First-principles data

crystal	symmetry	system	method	remark	result	expt.
tetragonal Au2CdLa2	No. 127	-	r2SCAN	-	average volume per atom 27 A^3/atom	-
β-NiS	-	-	r2SCAN	-	largest site-resolved magnetic moment 0.57 Bohr magnetons; saturation magnetic polarisation Js 0.00 T; magnitude of the spin polarisation of the Fermi-level density of states 0.00 %; energy change from FM to the most stable non-FM ordering -5 meV per magnetic atom	NiS (NiAs type, P63/mmc): ordered moment = 1.66 μB (for Ni, 4.2 K, neutron diffraction)
MgBeSe2	Pna21	-	r2SCAN	-	net magnetic moment μ 0.0 Bohr magnetons per atom	-
rhombohedral O6RhSc3	No. 148	(11-20) surface	r2SCAN	may be polar	E_surf 1.7 J/m2	-